amorphous In-Zn oxide (In:Zn = 1:1), O atom (bonded to 1 In and 3 Zn; 2.90 Å from the defect) at an O vacancy (charge +2; the missing O was bonded to 1 In and 2 Zn; nearest metals Zn at 2.0 Å, In at 2.1 Å, Zn at 2.4 Å, Zn at 3.4 Å and Zn at 3.4 Å) / r2SCAN (remark: such values missed their lab check; a learned potential made the glass; includes a lasting rearrangement of the glass) / ¹⁷O quadrupolar coupling constant C_Q -1.87 MHz / quadrupolar asymmetry parameter ηQ 0.52
zinc-blende Si₀.₅Ge₀.₅ in F4̄3m, cobalt at an interstitial site (Coᵢ), an ordered alloy, charge +1, spin 1, about Td symmetry, nucleus: Ge with 4 Si at 2.40 to 2.44 Å and 1 Co at 2.81 Å, 2.81 Å from the atom with the most spin, mean of 6 alike / HSE06 (remark: the isotropic part lacks core polarization) / ⁷³Ge Fermi contact hyperfine interaction -4.38 MHz / anisotropic ⁷³Ge hyperfine coupling constant b (A∥ = a + 2b) 0.20 MHz
amorphous Ga-Zn-O with Ga:Zn = 1:5, O atom (bonded to 3 Zn; 3.63 Å from the defect) at interstitial H (charge -1; as a hydroxyl; nearest metals Zn at 2.4 Å, Zn at 2.5 Å, Zn at 2.6 Å, Zn at 2.6 Å and Zn at 2.8 Å) / r2SCAN (remark: such values missed their lab check; a learned potential made the glass; it may ionize in a larger cell; metals trap two of the electrons, and in HSE06 such forms are almost never as stable as charge +1; includes a lasting rearrangement of the glass) / ¹⁷O quadrupolar coupling constant C_Q 3.57 MHz / quadrupolar asymmetry parameter ηQ 0.21
ferroelectric Ta₂Bi₂SrO₉, arsenic dopant on a tantalum site (As_Ta) / r2SCAN with HSE06 band edges + a polaron self-interaction correction (remark: the host's gap is unsure; the carriers probably lie mostly on the host's atoms) / E(0/+1) - E_VBM 0.78 eV / E_CBM - E(0/+1) 2.99 eV
the transition state of the gas-phase protolysis Ti(N(CH3)2)2Cl2 + CH3OH → Ti(N(CH3)2)2(CH3O)Cl + HCl, singlet path / ωB97X-D3(BJ) / length of the forming H–Cl bond 1.51 Å / Mayer bond order between the bond-forming H and Cl atoms 0.58
N on O's site with added H near the interface of amorphous HfO2 on amorphous InGa3Zn2O8, 0.6 Å into the amorphous InGa3Zn2O8 from interface 1 / HSE06 (remark: one site in one model; the passivant doesn't stay bonded at the defect) / net spin polarization N↑ − N↓ in charge state +5 1 μB / largest atomic Hirshfeld spin population, on N, charge state +5 0.55 μB
α-cristobalite SiO2(101) with 4.9 single silanols per nm², etch step (*O)3Si(CH3) + CF3(g) → (*O)3Si(CH2•) + CHF3(g) (CF3• taking H), 1.63 nm² cell / HSE06-D3(BJ)//r2SCAN+rVV10 with a CCSD(T) cluster correction (remark: this method missed its lab check on barriers; a barrierless path may exist; semilocal DFT tends to lower or remove radicals' barriers) / activation energy from the adsorbed state 0.68 eV / transition-state energy minus the sum of the isolated reactant energies 0.48 eV / reverse activation energy relative to the adsorbed products 0.93 eV / overall activation barrier including desorption (largest uphill energy difference from any state to a later one) 0.68 eV
O dangling bond (back-bonded to two Al atoms) with added H near the amorphous Al₂O₃/monolayer MoS₂ interface, at a depth of 1.3 Å in amorphous Al₂O₃ from interface 1 / r2SCAN+rVV10 (remark: one site in one model; a lower structure may be missing; not checked against measurements) / H binding energy at fixed charge state q = 0 (free-atom reference, positive = bound) 4.94 eV
pristine α-Al₂O₃(0001), ordered monolayer of the carboxylic acid C7HF5O2 (R-COOH → RCOO* + H*, R = pentafluorophenyl, H* on a surface anion), 2.04 molecules/nm², 2 per cell / r2SCAN+rVV10 on rev-vdW-DF2 geometries (remark: this kind of calculation missed its lab check; such changes were mostly too negative; a surface atom has sunk, which raises the work function, and another form may be as low) / surface-dipole contribution to the work function change on coating (vacuum-level step, no band bending) 0.24 eV
amorphous In-Ga-O with In:Ga = 3:1, O atom (bonded to 4 In at 2.14 to 2.31 Å), melt-quench model no. 6, without defects / r2SCAN (remark: such values missed their lab check; a learned potential made the glass) / ¹⁷O quadrupolar coupling constant C_Q -3.04 MHz / quadrupolar asymmetry parameter ηQ 0.45
gaseous TiCl4(NCMe), name: (acetonitrile)tetrachlorotitanium / PBE0-D3(BJ)//ωB97X-D3(BJ) (remark: not checked against measurements; the ion may have a lower form) / EA (adiabatic, anion made up of loosely associated fragments) 2.90 eV
GaN, complex formed by a tin dopant on a gallium site and a scandium dopant on a gallium site (Sn_Ga–Sc_Ga), defect charge of +1 / r2SCAN (remark: such values missed their lab check, which had only other elements) / initial-state chemical shift of the Ga 2p binding energy with respect to the defect-free host, averaged over 2 atoms located 2.8 Å from the center of the defect 0.44 eV / initial-state Ga 2p BE shift vs. pristine bulk (one atom at 3.6 Å from the defect center, lower-valued of 2 distinct environments there) 0.29 eV / initial-state Ga 2p core-level binding energy shift relative to the pristine crystal for an atom 3.6 Å from the defect center (higher value of 2 inequivalent site types at that distance) 0.44 eV / Ga 2p EB(defective) − EB(pristine) in the initial-state picture for an atom 4.0 Å from the defect centre 0.35 eV / initial-state chemical shift of the Ga 2p binding energy with respect to the defect-free host, averaged over 2 atoms located 4.2 Å from the center of the defect 0.26 eV / initial-state chemical shift of the Ga 2p binding energy with respect to the defect-free host, averaged over 2 atoms located 4.6 Å from the center of the defect 0.26 eV
dimerized Si(100) slab (2×1 reconstruction, one terminal H per dimer atom), band of the torsion of CH3 bonded to C (mixed with the skeletal bend at N bonded to two C and Hf; 2 modes per cell) at the reacting site after the step Si-H* + Hf(NEt2)4 → Si-Hf(NEt2)3* + HNEt2, cell covering 1.2 square nanometres / PBEsol (remark: the product may have lower forms; less sure, as it couples to atoms that were held) / intensity-weighted average harmonic wavenumber 294 cm⁻¹
gas-phase dissociation SbH2(NEt2)⁺ → SbH2⁺ + NEt2 / ωB97M-V//ωB97X-D3(BJ) (remark: not checked against measurements; the ion is at best metastable) / E_diss at 0 K 3.21 eV
α-Ga2O3 (R-3c) with Al on 6.25% of the Ga sites (2.6×10²¹ cm⁻³), periodic array of neutral dopants, at the undoped r2SCAN lattice, site symmetry 3 / r2SCAN (remark: not checked against measurements) / average first-shell distance around aluminum 1.935 Å / minimum nearest-neighbor bond length d_min of Al 1.882 Å / maximum Al–ligand bond length 1.989 Å / off-centre displacement of aluminum 0.06 Å / average distance from the original host atom to its nearest neighbors before substitution 1.999 Å
amorphous indium gallium zinc oxide with an atomic ratio of In:Ga:Zn = 2:1:3, O atom (of a hydroxyl; neighbours Ga at 1.88 Å (which has 3 O), Ga at 1.96 Å (5 O); H at 0.987 Å; 0.99 Å from the defect) at interstitial H (charge -1; as a hydroxyl; nearest metals Zn at 2.4 Å, Ga at 2.5 Å, Ga at 2.5 Å, Ga at 2.6 Å and Zn at 3.3 Å) / HSE06 ΔSCF on r2SCAN geometries (remark: a learned potential made the glass; metals trap two of the electrons, and in HSE06 such forms are almost never as stable as charge +1; includes a lasting rearrangement of the glass; without the cell's charged background, about 0.2 eV higher per unit of positive charge) / oxygen 1s core-level binding energy minus its mean value in the film without defects 0.70 eV